DFT results

[DFT (r2SCAN)] Ca₃MoO₅ (Pnma, no. 62): largest atomic moment = 0.89 μB, magnetisation = 0.00 T, size of the spin polarisation at Fermi level = 0.00 %, lead of parallel spins over the best other order = -46 meV per magnetic atom
[r2SCAN+U] Li₂Cr₂B₄O₉(OH)₃ (Pc, no. 7): largest atomic moment = 2.39 μB, magnetisation = 0.00 T, lead of parallel spins over the best other order = -15 meV per magnetic atom
[r2SCAN+rVV10] YNiTiS5 (P-1): volume = 19.6 Å³ per atom
[r2SCAN+U+rVV10] FeOCl₂ (Immm, no. 71): largest atomic moment = 2.96 μB, magnetisation = 0.00 T, size of the spin polarisation at Fermi level = 0.00 %, lead of parallel spins over the best other order = -31 meV per magnetic atom
[r2SCAN+DMFT at 600 K with a fixed double counting] MoFeBe (Imma, no. 74), double counting: fixed, bands: r2scan, kelvin: 600: magnetic ions' share of the states at the poorer edge of the gap by DMFT, taken as 0 if there is no gap or a wide band sets it = 0.00 %
[DFT (r2SCAN)] TiVPd₂Si₂ (P2₁/m, no. 11): formation energy = -0.71 eV per atom
[r2SCAN+rVV10] AgCu₃S₈ (C2/m, no. 12): density = 4.52 g/cm³, cohesive energy = 3.52 eV/atom, states at Fermi level = 0.416 per eV per atom
[DFT (r2SCAN)] Y₂CuHfO₆ (Pmc2₁, no. 26): density = 6.46 g/cm³, energy above competing phases = 72 meV/atom, cohesive energy = 6.74 eV/atom
[DFT (r2SCAN)] ScWGe₂ (Pnma, no. 62): volume = 17.3 Å³ per atom
[r2SCAN+DMFT at 600 K with a fixed double counting] Ti₅Fe₃Rh₅Sn₅ (I-4m2, no. 119), double counting: fixed, bands: r2scan, kelvin: 600: magnetic ions' share of the states at the poorer edge of the gap by DMFT, taken as 0 if there is no gap or a wide band sets it = 0.00 %
[DFT (r2SCAN)] La₆Co₅GeC₅ (P-1, no. 2): formation energy = -0.23 eV per atom
[DFT (r2SCAN)] Ga₂Ge₃N₄ (R-3m, no. 166): formation energy = -0.14 eV per atom